| Crystal | Space group | Case | Method | Remark | Result |
|---|---|---|---|---|---|
| CsCl-type MgPd | Pm-3m | uniaxial strain ∥ [001]: +2% | EAM (force field) | - | energy relative to the unstrained cell -0.351 meV/atom; uniaxial stress, positive in tension -0.324 GPa |
| KNbO3 | P4mm | uniaxial strain ∥ [100]: +2.4% | DFT (PBEsol) | - | energy relative to the unstrained cell 7.200 meV/atom; uniaxial stress, positive in tension 7.639 GPa |
| Pb4SeTe3 | R-3m | under biaxial strain of +2.4% in the (0001) plane | DFT (LDA) | - | energy relative to the unstrained cell 7.342 meV/atom; mean in-plane stress, positive in tension 1.549 GPa |
| Cd2HgS3 | P3m1 | (0001) in-plane biaxial strain of +2%, no out-of-plane cell relaxation | DFT (PBE) | - | energy relative to the unstrained cell 6.897 meV/atom; mean in-plane stress, positive in tension 2.233 GPa |
| Sr2PtPd3As4 | Cm | under biaxial strain of +2.4% in the (001) plane | PET-MAD-S 1.6 (machine-learned potential) | - | energy relative to the unstrained cell 8.884 meV/atom; mean in-plane stress, positive in tension 2.891 GPa |
| Nb4S3Se5 | P3m1 | under biaxial strain of -3% in the (0001) plane | PBE+D3(BJ) | - | energy relative to the unstrained cell 24.75 meV/atom; mean in-plane stress, positive in tension -6.884 GPa |
| θ-TaN | P-6m2 | under biaxial strain of +0.5% in the (0001) plane | CHGNet 0.3.0 (machine-learned potential) | - | energy relative to the unstrained cell 0.500 meV/atom; mean in-plane stress, positive in tension 1.267 GPa |
| B2 NiAl | Pm-3m | uniaxial strain ∥ [001]: +1.2% | EAM (force field) | - | energy relative to the unstrained cell 0.311 meV/atom; uniaxial stress, positive in tension 0.723 GPa |
| FeCoNi | P3m1 | [0001]–[1-100] shear strain: +3.6% | MEAM (force field) | - | energy relative to the unstrained cell 2.841 meV/atom; shear stress 2.178 GPa |
| ScCu2PS2 | I4/mmm | -3% uniaxial strain along [100], other dimensions held | PET-OMAD-S (machine-learned potential) | - | energy relative to the unstrained cell 6.950 meV/atom; uniaxial stress, positive in tension -4.240 GPa |
| MnCoPd3Ni3 | P-4m2 | +3% biaxial strain in the (100) plane, other dimensions held | DFT (PBEsol) | doubtful | energy relative to the unstrained cell 26.55 meV/atom |
| Mg3SeTe2 | P3m1 | under biaxial strain of -1% in the (0001) plane | r²SCAN+D4 | - | energy relative to the unstrained cell 1.528 meV/atom; mean in-plane stress, positive in tension -0.775 GPa |
| VBrCl | Cm | -0.5% uniaxial strain along [100] | MACE-MPA-0+D3(BJ) (machine-learned potential) | doubtful | energy relative to the unstrained cell 0.117 meV/atom; uniaxial stress, positive in tension -0.320 GPa |
| MoSTe | - | freestanding sheet, -1% uniaxial strain along the shortest lattice vector | DFT (PBE) | - | energy relative to the unstrained cell 1.123 meV/atom; uniaxial stress, positive in tension -1.047 N/m |
| Mg2Zn3S5 | R3m | (0001) in-plane biaxial strain of +3%, no out-of-plane cell relaxation | PET-MAD-S 1.6+D3(BJ) (machine-learned potential) | - | energy relative to the unstrained cell 17.28 meV/atom; mean in-plane stress, positive in tension 4.287 GPa |
| Cs2TiF6 | P-3m1 | uniaxial strain ∥ [1-100]: -2.4% | PET-OMat-S+D3(BJ) (machine-learned potential) | - | energy relative to the unstrained cell 1.286 meV/atom; uniaxial stress, positive in tension -0.902 GPa |